With ωB97X-D3(BJ), we obtain for the transition state of the gas-phase protolysis Nb((CH3)3CN)(N(CH3)2)3 + CH3OH → Nb((CH3)3CN)(N(CH3)2)2(CH3O) + HN(CH3)2 (along the singlet reaction coordinate) an absolute value of the imaginary frequency of 615 cm-1 and a Hirshfeld charge of the first reactant fragment of 0.08 e.

Calculations on the transition state of the gas-phase protolysis Pt(CH3)(NH2)(cod) + NH3 → Pt(NH2)2(cod) + CH4 (singlet path; cod: 1,5-cyclooctadiene) with ωB97X-D3(BJ) yield an absolute value of the imaginary frequency of 1669 cm-1 and a Hirshfeld charge of the first reactant fragment of 0.05 e.

With ωB97X-D3(BJ), we obtain for the transition state of the gas-phase protolysis Cu(hfac)(cod) + HI → Cu(cod)I + Hhfac (singlet path; Hhfac: hexafluoroacetylacetone (enol), cod: 1,5-cyclooctadiene, hfac: hexafluoroacetylacetonate) an absolute value of the imaginary frequency of 139 cm-1 and a Hirshfeld charge of the first reactant fragment of -0.06 e.

With ωB97X-D3(BJ), we obtain for the activated complex in the gas-phase protolytic reaction between Al(C2H5)Cl2 and HCl that yields AlCl3 and C2H6 (along the singlet reaction coordinate) an absolute value of the imaginary frequency of 832 cm-1 and a Hirshfeld charge of the first reactant fragment of -0.09 e.

With ωB97X-D3(BJ), we obtain for the activated complex in the gas-phase protolytic reaction between InCl3 and CH3SH that yields In(CH3S)Cl2 and HCl (along the singlet reaction coordinate) an absolute value of the imaginary frequency of 310 cm-1 and a Hirshfeld charge of the first reactant fragment of -0.06 e.

Calculations on the transition state of the gas-phase ligand exchange Rh(acac)(cod) + SiCl4 → Rh(cod)Cl + SiCl3OC(CH3)(CHC(CH3)(O)) (singlet path, step 2 of 2; acac: acetylacetonate, cod: 1,5-cyclooctadiene) with ωB97X-D3(BJ) yield an absolute value of the imaginary frequency of 75 cm-1 and a Hirshfeld charge of the first reactant fragment of 0.27 e.

With ωB97X-D3(BJ), we obtain for the transition state of the gas-phase protolysis RhF6 + CH3SH → Rh(CH3S)F5 + HF (quartet path, step 2 of 2) an absolute value of the imaginary frequency of 163 cm-1, a r(F–H) for the extra bond linking the two reactants of 1.50 Å, a Mayer bond index of the additional F–H bond joining the two reactants of 0.16, a r(F–S) for the extra bond linking the two reactants of 2.20 Å, a Mayer bond index of the additional F–S bond joining the two reactants of 0.29 and a Hirshfeld charge of the first reactant fragment of -0.66 e.

With ωB97X-D3(BJ), we obtain for the transition state of the gas-phase protolysis TaFI4 + HF → TaF2I3 + HI (singlet path) an absolute value of the imaginary frequency of 847 cm-1 and a Hirshfeld charge of the first reactant fragment of 0.05 e.